Calculations on CH3O adsorbed on N/Ti-terminated TiN(100) with RPBE//rev-vdW-DF2 (remark: the same calculation in rev-vdW-DF2 missed its lab check) yield an E<sub>form</sub> (ref. CH<sub>4</sub>(g), H<sub>2</sub>O(g), H<sub>2</sub>(g)) of 0.55 eV. Calculations on Hf(NH)F adsorbed on the Hf/N-terminated HfN(100) surface with r²SCAN+rVV10//rev-vdW-DF2 (remark: the same calculation in rev-vdW-DF2 missed its lab check) yield a ΔE<sub>f</sub> [Hf(s), HF(g), NH<sub>3</sub>(g), H<sub>2</sub>(g) reference] of -3.62 eV. Calculations on the N<sub>2</sub> interstitial in amorphous InGaZnO<sub>4</sub> with a low mass density of 5.24 g cm⁻³ (at a site beside a void where it rests at charge 0 as an N2 molecule, with N bonded to no metal, and N bonded to no metal, Fermi level at the conduction band minimum, against N2 gas) with HISS (remark: a learned potential made the glass; not checked against measurements; without dispersion; one site in one model) yield a formation energy at charge 0 of -0.03 eV. With HSE, we obtain for oxygen interstitial (O_i) in amorphous In-Zn oxide with In:Zn = 5:1 (at a site where it rests at charge 0 as a peroxide ion, with O bonded to In at 2.31 Å, In at 2.36 Å, In at 2.42 Å, and O bonded to Zn at 2.06 Å, In at 2.20 Å, In at 2.39 Å, Fermi level at the conduction band minimum, against ½O2) (remark: a learned potential made the glass; not checked against measurements, and a related check on crystals missed; a single hole may be bound too weakly; one site in one model; a lower form of another sort isn't counted) a formation energy at charge -1 of 0.79 eV. Calculations on O atom adsorbed on Ru(0001) at an I precoverage of 5.9 nm⁻² (1.02 nm² cell) with r²SCAN+rVV10//rev-vdW-DF2 (remark: the same calculation in rev-vdW-DF2 missed its lab check on clean surfaces) yield a formation energy relative to H<sub>2</sub>O(g) and H<sub>2</sub>(g) of -0.05 eV and an adsorption energy difference from the bare surface (positive if weaker) of 0.67 eV. Calculations on the Ni(CH<sub>3</sub>N(CH<sub>3</sub>)CH<sub>2</sub>CHN(CH<sub>3</sub>)CH<sub>3</sub>) surface species on NiAl(110) whose outermost layer consists of Al and Ni atoms with RPBE//rev-vdW-DF2 (remark: the same calculation in rev-vdW-DF2 missed its lab check) yield a ΔE<sub>f</sub> [Ni(s), CH<sub>4</sub>(g), NH<sub>3</sub>(g), H<sub>2</sub>(g) reference] of 8.09 eV. With r²SCAN+rVV10//rev-vdW-DF2, we obtain for BF2 adsorbed on Ir(111) (remark: the same calculation in rev-vdW-DF2 missed its lab check) an E<sub>form</sub> (ref. HF(g), BH<sub>3</sub>(g), H<sub>2</sub>(g)) of -4.04 eV. With RPBE//rev-vdW-DF2, we obtain for Ti(CH3)2Cp adsorbed on Si/Ti-terminated C54-TiSi2(131) (axes a < b < c) (remark: the same calculation in rev-vdW-DF2 missed its lab check) an E<sub>f</sub> [reference phases: Ti(s), CH<sub>4</sub>(g), H<sub>2</sub>(g)] of 5.96 eV. With optB88-vdW//rev-vdW-DF2, we obtain for adsorbed BBr on Mo(110) (remark: the same calculation in rev-vdW-DF2 missed its lab check) an E<sub>form</sub> (ref. BH<sub>3</sub>(g), HBr(g), H<sub>2</sub>(g)) of -2.35 eV. With r²SCAN+rVV10//rev-vdW-DF2, we obtain for Mo((CH3)3CN)(N(CH3)2)2 adsorbed on Si-terminated Mo3Si(110) (remark: the same calculation in rev-vdW-DF2 missed its lab check) a ΔE<sub>f</sub> [Mo(s), CH<sub>4</sub>(g), NH<sub>3</sub>(g), H<sub>2</sub>(g) reference] of 5.61 eV. With r²SCAN+rVV10//rev-vdW-DF2, we obtain for SiBrCl<sub>2</sub>/MoSi<sub>2</sub>(10-11) (hexagonal phase, Si termination) (remark: the same calculation in rev-vdW-DF2 missed its lab check) a formation energy relative to HCl(g), SiH<sub>4</sub>(g), HBr(g) and H<sub>2</sub>(g) of -3.16 eV. Calculations on HCO adsorbed on Al-terminated theta-CuAl<sub>2</sub>(001) with RPBE//rev-vdW-DF2 (remark: the same calculation in rev-vdW-DF2 missed its lab check) yield an E<sub>form</sub> (ref. CH<sub>4</sub>(g), H<sub>2</sub>O(g), H<sub>2</sub>(g)) of 1.11 eV.